DFT results

r2SCAN+rVV10 predicts that silicon-doped Hf$_{0.5}$Zr$_{0.5}$O$_2$, antipolar orthorhombic phase (Pbca), dopant concentration 9.38% of cation sites (zero external stress, random alloy modelled by one Zr$_{15}$Hf$_{14}$Si$_3$O$_{64}$ SQS) has an effective coordination number around Si of 4.5, an average bond length of Si of 1.729 Å, an effective coordination number around Hf of 6.8, an average bond length of Hf of 2.130 Å, an effective coordination number around Zr of 6.7 and an average bond length of Zr of 2.141 Å.
r²SCAN predicts that La-doped wurtzite AlN with La on 25% of cation sites, confined to alternate (0001) planes (Al$_{36}$La$_{12}$N$_{48}$ supercell, zero stress) (remark: the same calculation in r2SCAN+rVV10 missed its lab check) has an ion-clamped dielectric constant perpendicular to c of 5.80 and an ε∞ (E ∥ c) of 5.39.
HSE06 ΔSCF on r2SCAN+rVV10 geometries gives a Cl atom (bonded to Zr; Cl-Zr 2.34 Å; one of 2 alike) of intact adsorbed ZrCl4 on amorphous SiO$_2$ surface at a coverage of 4.1 Si-CH$_3$ groups per nm² (adsorbed at a surface density of 0.69 × 10¹⁴ per cm²) (remark: its lab check passed, but had no case like this; one small patch, and a learned potential made the glass; at best metastable, as a reacted form is lower) a Cl 2p3/2 BE (vs. E$_{vac}$ of the adsorbate-free surface, one-point calibration to experiment) of 203.66 eV.
r2SCAN+rVV10 predicts that a vacancy of O at the head-to-tail 90° domain wall on (011) in polar orthorhombic (Pca21) HfO2 (a twin that exchanges b and c, by the operation (a,c,b), charge 0, defect at (0.25, 0.75, 0.75) of the non-polar parent's cell, 3-fold O site, one defect per 74 Å² of wall) (remark: not checked against measurements; the wall slides freely from some places) has a trapping energy of the defect at the domain wall, positive if attractive of 0.271 eV.
r²SCAN gives Rh (space group Fm$\bar{3}$m) (constant hydrostatic P = −2 GPa, tension ∥ [111], other σ$_{ij}$ relaxed, σ and ε referenced to the state under P alone) (remark: run without spin, though a magnetic state lies lower at the highest stress) a lowest vibrational frequency of a small supercell strained 5% in tension (rigid translations removed, imaginary shown as negative) of 2.69 THz and a lowest vibrational frequency of a small supercell strained 7.5% in tension (rigid translations removed, imaginary shown as negative) of 1.46 THz.
DD-PBE0 gives O-site F in amorphous In-Ga mixed oxide ([In]:[Ga] = 1:2) (on a host O site, original nearest neighbours Ga (1.81 Å), Ga (1.86 Å) and In (2.06 Å)) (remark: a learned potential made the glass; not checked against measurements; one site in one model; the ion has left its site, so it's more like an interstitial near a neutral vacancy) a charge-state transition level (+1/-1) under the CBM of 0.06 eV.
r2SCAN+rVV10 predicts that the reaction N-Hf(NEtMe)3* + N2H4 → N-Hf(NEtMe)2(NHNH2)* + HNEtMe (co-reactant's ligand exchange; following N-H* + Hf(NEtMe)4 → N-Hf(NEtMe)3* + HNEtMe; the grafted Hf is bonded to one NH and one NH2 of the surface) on β-Si$_3$N$_4$(0001) with 6.0 surface NH$_2$ and 6.0 surface NH species per square nanometre (1.50 nm² simulation cell) (remark: not checked against measurements) has an E$_{ads}$ before reaction (negative = bound) of -0.85 eV, an overall reaction energy, from separated reactants to separated products of -0.17 eV, a reaction energy at the most stable site found, from separated reactants to separated products of -0.48 eV, a reaction energy excluding product desorption (separated reactants to adsorbed products) of -0.36 eV and a ΔE$_{des}$ of the gaseous product of 0.19 eV.
transition-state theory with Eckart tunneling on PBE0-D3(BJ)//ωB97X-D3(BJ) predicts that the gas-phase protolysis Ga(C2H5)3 + HCl → Ga(C2H5)2Cl + C2H6 (remark: the same calculation in ωB97M-V missed its lab check on rates) has a common logarithm of the high-pressure limiting rate coefficient in cm³ molecule⁻¹ s⁻¹ at 100 °C of -13.5, a common logarithm of the high-pressure limiting rate coefficient in cm³ molecule⁻¹ s⁻¹ at 200 °C of -13.4, a common logarithm of the high-pressure limiting rate coefficient in cm³ molecule⁻¹ s⁻¹ at 300 °C of -13.3 and a common logarithm of the high-pressure limiting rate coefficient in cm³ molecule⁻¹ s⁻¹ at 400 °C of -13.2.
HSE06 (relaxed in HSE06) predicts that interstitial F in amorphous In-Ga-Zn oxide (In:Ga:Zn = 5:1:3) (at a site where it rests at charge -1 as a fluoride ion, with F bonded to In at 2.16 Å, In at 2.16 Å, In at 2.40 Å, Fermi level at the conduction band minimum, against ½F2) (remark: a learned potential made the glass; not checked against measurements; one site in one model; includes a lasting rearrangement of the glass) has an energy required to form the defect in charge state -1 of -2.60 eV.
HSE06+rVV10 on r2SCAN+rVV10 geometries predicts that one tungsten atom on free-standing graphene with a six-atom hole (one ring) whose 6 rim atoms each carry one hydrogen atom (remark: the same calculation in r2SCAN+rVV10 missed its lab check; a lower state that displaces an atom of the sheet isn't counted) has a binding energy at the most stable site, relative to the free atom (positive = bound) of 1.36 eV and a ΔE at the most stable site, relative to an adatom on the defect-free sheet of -0.81 eV.
transition-state theory on rev-vdW-DF2//r2SCAN+rVV10 gives the reaction Hf(OtBu)4 → Hf(OtBu)3* + OtBu* (Hf(OtBu)4 = tetrakis(tert-butoxo)hafnium) at a full inhibitor layer of butylphosphonic acid (bound by BuPO3H2 → PC4H10O3* + ½ H2; 5.4 per nm²) on clean copper (111) surface (in-plane cell area 1.48 nm², pressure of the gas 10 Pa) (remark: not checked against measurements; a structure isn't fully relaxed; a surface atom is drawn up, over an unknown barrier; from a constrained structure, not a true saddle; its electronic state is in doubt; with estimated vibrations) a base-10 logarithm of the unimolecular rate constant from the adsorbed state in s⁻¹ at 250 °C of -26.2.
r2SCAN+rVV10 gives MeOH adsorbed on bare NiSi(010), in the setting Pnma, whose b is the shortest axis (coverage 0.89 per nm², intact) (remark: the thin slab distorts; the surface is metastable, as it has a lower form) a d$_{min}$(O_ads-Si_surf) of 1.86 Å, a largest change in O-H bond length on adsorption of 0.048 Å, a largest change in C-O bond length on adsorption of 0.040 Å and a largest change in C-H bond length on adsorption of -0.008 Å.
r2SCAN+rVV10 gives single Cu atom on unsupported 1H-phase MoS$_2$ monolayer with a Mo vacancy and three of the S atoms bonded to it also missing, cut from the upper face (remark: not checked against measurements; the atom falls into the opening, which then holds it; a hop in from further out wasn't calculated; leaving the opening costs more) an E$_b$(top→bottom) through the sheet, referenced to the landing site of 0.00 eV and a crossing barrier from the lower face to the upper face, with the landed adatom as initial state of 0.00 eV.
r²SCAN predicts that nitrogen vacancy near the Al$_2$O$_3$/GaN(0001) interface (6.2 Å into the GaN from interface 2, the N face, (000-1), of GaN against Al2O3, total charge +2, reaction: H in the N vacancy → the vacancy + H on a nearby anion) (remark: one path at one site in one model; the products have a lower arrangement; not checked against measurements) has a reverse barrier of 0.88 eV and a reaction energy, ΔE of 1.35 eV.
HSE06 on r2SCAN geometries predicts that an In atom (bonded to 5 O; 3.88 Å from the defect) at interstitial H (charge +1; as a hydroxyl; nearest metals Zn at 2.4 Å, Zn at 2.5 Å, In at 2.7 Å, Ga at 3.5 Å and In at 3.6 Å) in low-density non-crystalline InGaZnO$_4$ (mass density 5.24 g/cm³) (remark: such values missed their lab check, which had only other elements; a learned potential made the glass) has a QCC C_Q for In-115 of 137 MHz.
HSE06 on r2SCAN+rVV10 geometries predicts that a free-standing (100) film of 8 cation layers cut from polar orthorhombic (Pca21) Hf0.5Zr0.5O2 (polar axis c, Hf and Zr in alternate planes, in-plane lattice relaxed, with areas as cut, bare, faces named by its polarization as cut) (remark: not checked against measurements; the film left that phase as it relaxed, and what it became depends on the search; the k-mesh can miss a band edge) has an ionisation energy E$_I$ on the P+ side of 9.10 eV, a VBM depth below the vacuum level of the negative polar face of 9.10 eV, an electron affinity (EA) on the face with positive polarisation charge of 3.50 eV, an electron affinity of the negative polar surface of 3.50 eV and a calculated energy band gap (counting any surface states) of 5.60 eV.
HSE06 predicts that an extra H atom at the dangling bond of a C atom bound to three Si atoms near the interface of SiO$_2$ on the (0001) and (000-1) faces of 4H-SiC (in the 4H-SiC, 1.0 Å away from interface 2 with SiO$_2$, C face (000$\bar{1}$)) (remark: one site in one model) has a net spin magnetic moment in charge state 0 of 0.00 μB.
r²SCAN gives H$_{i}$ in TiAl (space group P4/mmm) (H at its preferred site, with 2 Al and 4 Ti in its coordination shell) (remark: run without spin, though r2SCAN would give the crystal moments) a H LVM energy (lowest of 3 modes, fixed host) of 56 meV, a ħω_2 of H in the frozen host (ω$_1$ ≤ ω$_2$ ≤ ω$_3$) of 140 meV and a highest of the three localised-mode energies of hydrogen (frozen host) of 140 meV.
HSE06 (partly with r2SCAN force constants) + T-matrix and Boltzmann transport gives H$_{i}$ in cubic BAs (charge 0, 1 unpaired e⁻, defect conc. 1E20/cm³) (remark: the same calculation in r2SCAN missed its lab check; leaves out scattering by the defect's spin or reorientation; from a small supercell, whose images affect the defect strongly; rough, as an atom is too loosely held to be harmonic) a mean phonon relaxation rate due to defect scattering at 1.5 THz of 0.25 ns⁻¹, a mean phonon relaxation rate due to defect scattering at 2 THz of 0.94 ns⁻¹, a mean phonon relaxation rate due to defect scattering at 3 THz of 9.7 ns⁻¹, a mean phonon relaxation rate due to defect scattering at 4 THz of 95 ns⁻¹, a mean phonon relaxation rate due to defect scattering at 6 THz of 41 ns⁻¹ and a mean phonon relaxation rate due to defect scattering at 8 THz of 28 ns⁻¹.
ωB97M-V/SMD//B3LYP-D4 gives NH$_3$-mediated Si–O bond hydrolysis in Si(OH)$_3$–OSiH$_3$ (SiO$_2$ cluster model) in water (3 additional explicit H₂O, etchant at 1 mol L⁻¹, associative reaction path) (remark: this method missed its lab check; the change with temperature is unreliable) a maximum Gibbs energy rise from the reactants or any minimum to a later transition state at 80 °C of 74.6 kJ mol⁻¹ and a common logarithm of the transition-state theory (TST) rate per bond per second in 1 molar etchant at 80 °C of 1.8.
DD-PBE0 predicts that the O-site N dopant in amorphous InGaZnO (In/Ga/Zn = 3/2/1) (threefold O site in the pristine host, with Ga at 1.84 Å and In at 2.08 and 2.11 Å) (remark: a learned potential made the glass; not checked against measurements, and a related check on crystals missed; a single hole may be bound too weakly; one site in one model) has an effective electron correlation energy (U) of 0.36 eV.
a mean-field microkinetic model on optB88-vdW//rev-vdW-DF2 (worse than guessing on published processes) gives thermal ALD of CoSi on Co/Si-terminated CoSi(100) from CoH(PF3)4, then SiH4 (doses: 10 Pa for 2 s then 100 Pa for 10 s, with 5 s purges) (remark: this model missed its lab check; growth from the precursor alone may be false; no growth of CoSi, with solid SiP favoured; that may be false, as this functional puts deposition too far uphill; not yet steady) a net per-cycle Co growth at 100 °C of 0.00 atoms/nm², a net per-cycle Si growth at 100 °C of 0.00 atoms/nm², a net per-cycle Co growth at 200 °C of 0.00 atoms/nm², a net per-cycle Si growth at 200 °C of 0.0069 atoms/nm², a net per-cycle Co growth at 300 °C of 0.0099 atoms/nm² and a net per-cycle Si growth at 300 °C of 0.020 atoms/nm².
r²SCAN gives Hf2Pd (space group Fd-3m) (r2SCAN structure) (remark: it has a gap, or nearly one, in some functional, so may be no metal) a ρλ at constant λ of 22.9 ×10⁻¹⁶ Ω m².
ωB97M-V//ωB97X-D3(BJ) gives the gas-phase ligand exchange Ir(acac)(cod) + SiH2Cl2 → Ir(cod)Cl + SiH2ClOC(CH3)(CHC(CH3)(O)) (acac: acetylacetonate, cod: 1,5-cyclooctadiene) (remark: not checked against measurements; the saddle lies below the separated products) a 298 K activation enthalpy for the singlet channel measured from the separated-reactant asymptote of 57.1 kJ mol⁻¹.